Simulation summary

crystal; symmetry; method; remark; result
In1 Zn2 Zr1; P4/mmm, No. 123; DFT (r2SCAN); -; heat of formation -0.36 eV per atom
Ga2 Ir1 Pd1 Sr1; P4/nmm, No. 129; DFT (r2SCAN); -; "reflectivity for light of wavelength 450 nm 54 %; reflectivity for light of wavelength 550 nm 65 %; reflectivity for light of wavelength 633 nm 64 %; reflectivity for light of wavelength 650 nm 64 %"
Ba2 La1 Mo1 O6; P21/c, No. 14; r2SCAN+U; -; "⟨V_Bader⟩(Ba) 23.6 Å^3; ⟨V_Bader⟩(La) 17.6 Å^3; ⟨V_Bader⟩(Mo) 9.3 Å^3; ⟨V_Bader⟩(O) 14.3 Å^3"
Be4 Os1 Si1; F-43m, No. 216; DFT (r2SCAN); -; "ε2 at 0.5 eV excluding the intraband (Drude) term 4.6; ε2 at 0.75 eV excluding the intraband (Drude) term 5.4; ε2 at 1 eV excluding the intraband (Drude) term 3.1; ε2 at 1.25 eV excluding the intraband (Drude) term 2.9; ε2 at 1.5 eV excluding the intraband (Drude) term 4.8; ε2 at 2 eV excluding the intraband (Drude) term 14"
H9 N1 Si3; P-1, No. 2; r2SCAN+rVV10; -; "NN H–Si separation 1.48 Å; NN N–Si separation 1.73 Å"
Ag1 Al1 Au5; P4/mmm, No. 123; DFT (r2SCAN); -; cell volume per atom 17.9 A^3/atom
rutile HfO2; P42/mnm; DFT (r2SCAN); -; E(VB) − E(VB−1) 0.41 eV
BaGa7; C2/m; DFT (r2SCAN); -; "real dielectric function ε1(633 nm) -12; absorptive part ε2 of the complex permittivity for 633 nm light 34"
Ir1 Ni8 Pt2; P-1, No. 2; DFT (r2SCAN); -; cell volume per atom 11.9 A^3/atom
Dy3ReO7; C2221; DFT (r2SCAN); 4f levels left out; "E above hull 25 meV atom⁻¹; crystallographic density Dx 9.04 g/cm³; net non-4f magnetic moment 0.00 μB per formula unit"
C10H12N2O11S2U; P-1; r2SCAN+rVV10; -; "⟨V_Bader⟩(N) 13.5 Å^3; ⟨V_Bader⟩(H) 4.3 Å^3; ⟨V_Bader⟩(U) 14.5 Å^3; ⟨V_Bader⟩(C) 10.4 Å^3; ⟨V_Bader⟩(O) 16.9 Å^3; ⟨V_Bader⟩(S) 3.6 Å^3"
Sc5Rh2Al4; Pbam; DFT (r2SCAN); -; "intraband plasma frequency 2.74 eV; rms Fermi velocity ⟨v_F²⟩^(1/2) 3.38 ×10⁵ m/s; product of electrical resistivity ρ and carrier mean free path λ 23.8 ×10⁻¹⁶ Ω m²; min. plasma freq. 2.11 eV; maximum Drude plasma frequency 3.49 eV; ρλ product along the best axis 16.1 ×10⁻¹⁶ Ω m²"
Fe1 O6 Sb1 Zn2; R3, No. 146; r2SCAN+U; -; me* 4.80 mₑ
Al2 Ba1 P4 Sr2; C2/m, No. 12; r2SCAN+rVV10; -; "barium 5p occupation number per atom 6.0; band center ε_5p − E_VBM of occupied Ba states -13.14 eV; aluminum 3p occupation number per atom 1.9; phosphorus 3p occupation number per atom 4.5; band center ε_3p − E_VBM of occupied P states -2.29 eV"
C10H14; P21/c, No. 14; r2SCAN+rVV10; -; "electron m* at 16° relative to the c axis 2.4 mₑ; effective electron mass in the b direction 6.9 mₑ; effective electron mass at 16° to the a* axis 8.0 mₑ"
C12H14Cl2I4N2Pb; P21/c, No. 14; r2SCAN+rVV10; -; "11 component of the elastic stiffness tensor in Voigt notation 22.6 GPa; 12 component of the elastic stiffness tensor in Voigt notation 8.1 GPa; 13 component of the elastic stiffness tensor in Voigt notation 9.5 GPa; 22 component of the elastic stiffness tensor in Voigt notation 11.6 GPa; 23 component of the elastic stiffness tensor in Voigt notation 10.8 GPa; 33 component of the elastic stiffness tensor in Voigt notation 26.5 GPa"
Ca2 Pd1 Ru1 Sn4; Amm2, No. 38; DFT (r2SCAN); -; (ρλ)_max (worst transport axis) 28.3 ×10⁻¹⁶ Ω m²
KRhF6; R-3; DFT (r2SCAN); -; "E above hull 0.0 meV atom⁻¹; cohesive energy 3.51 eV per atom; crystallographic density Dx 3.71 g/cm³"
Ag1 Bi1 O1 Se1; Pca21, No. 29; r2SCAN+SOC; -; "valence-band spin splitting Δv 54 meV; CB spin splitting 0.00 meV; conduction-band spin-splitting coefficient α 0.15 eV Å"
LiNp2MoO8; Cmmm; DFT (r2SCAN); -; total magnetic moment per atom 0.00 μ_B/atom
HfTa2Al2; P4/mbm; DFT (r2SCAN); -; "DOS at EF with SOC 0.49 per eV per atom; cohesive energy including spin-orbit coupling 5.95 eV per atom"
La7 Rh5; C2/m, No. 12; DFT (r2SCAN); metallic, and in good metals electrons carry most of the heat; "bulk modulus divided by modulus of rigidity 3.47; longitudinal sound velocity vL 3.30 km/s; transverse sound velocity 1.51 km/s; average acoustic velocity 1.70 km/s; Debye temperature TD 167 K; κ_min 0.38 W/(m·K)"
La1 Pd2 Sb2 Sr1; P-3m1, No. 164; r2SCAN+rVV10; -; "⟨q_Bader⟩(Sr) 1.44 e; ⟨q_Bader⟩(La) 1.65 e; ⟨q_Bader⟩(Pd) -0.82 e; ⟨q_Bader⟩(Sb) -0.72 e"
As1 F3 I1; Pc, No. 7; r2SCAN+rVV10; -; "absorption cross section per unit volume of a small sphere in water from 400 to 700 nm 23 μm²/μm³; absorption cross section per unit volume of a small sphere in water from 700 to 1350 nm 13 μm²/μm³"
T′-La2PdO4; I4/mmm; DFT (r2SCAN); -; "11 component of the elastic stiffness tensor in Voigt notation 262 GPa; 12 component of the elastic stiffness tensor in Voigt notation 148 GPa; 13 component of the elastic stiffness tensor in Voigt notation 68.1 GPa; 33 component of the elastic stiffness tensor in Voigt notation 195 GPa; 44 component of the elastic stiffness tensor in Voigt notation 38.7 GPa; 66 component of the elastic stiffness tensor in Voigt notation 93.5 GPa"
La1 N2 Pa1 Te1; I4mm, No. 107; DFT (r2SCAN); -; me* 1.50 mₑ
Mg1 Mn1 Ni1 O12 Ti4 Zn1; P1, No. 1; r2SCAN+U; -; "hole effective mass at 18° from the a axis 13 mₑ; m* of holes at 18° from the c-axis 28 mₑ"
Al5 Ir6 Sc1; Immm, No. 71; DFT (r2SCAN); -; bulk modulus 237 GPa
Ca1 Ga1 P1 Rh2; I4mm, No. 107; DFT (r2SCAN); -; "G 70.2 GPa; modulus of elasticity 176 GPa; Poisson coefficient 0.25; crystallographic density Dx 6.81 g/cm³; bulk modulus B 115 GPa; universal anisotropy index A^U 0.29"
Mn6NiPdN2; P4/mmm; DFT (r2SCAN); -; "volume scaling exponent of the magnetic moment 0.74; bulk modulus B 136 GPa"
Ag2 F8 Hg1 Sn1; P2/m, No. 10; DFT (r2SCAN); -; E(VB) − E(VB−1) 0.05 eV
Mg1 Rh1 Zn6; P6/mmm, No. 191; DFT (r2SCAN); -; "rhodium 4d occupation number per atom 8.8; EF-referenced center of mass of the occupied Rh 4d partial DOS -2.58 eV; zinc 3d occupation number per atom 10; EF-referenced center of mass of the occupied Zn 3d partial DOS -7.88 eV"